(100) Ta3B2 surface (P4/mbm, #127) by GGA-PBEsol => surface energy 3.72 J/m2